ZnGaInO4 (P2/m, monoclinic), tungsten–vacancy complex (W_In–V_Ga), Ga and Zn ordered in rows, charge +1, spin 1/2, on the In site with 6 O at a mean 2.19 Å, about C1 symmetry, nucleus: Ga with 5 O at 1.81 to 2.15 Å, 2.15 Å from the atom with the most spin
functional: DD-PBE0 on HSE06 geometries
remark: not fully relaxed; the isotropic part lacks core polarization
isotropic hf interaction constant a of ⁶⁹Ga: -46.6 MHz
dipolar hyperfine coupling T(⁶⁹Ga) (A∥ = A_iso + 2T): -0.80 MHz

amorphous SiO2 with 4.1 OH/nm², reaction [C4H9O3P]H* + Ru(EtCp)(dmpd) → [C4H9O3P]Ru(EtCp)* + Hdmpd (Ru(EtCp)(dmpd) = (2,4-dimethylpentadienyl)(ethylcyclopentadienyl)ruthenium) at a full inhibitor layer of butylphosphonic acid (bound by BuPO3H2 + OH* → PC4H10O3* + H2O; 3.4 per nm²), in-plane cell area 1.45 nm²
functional: HSE06-D3(BJ)//r2SCAN+rVV10
remark: not checked against measurements; one patch of a glass that a learned potential made; the slab has a lower form
reaction energy from the separated reactants to the adsorbed products: -0.20 eV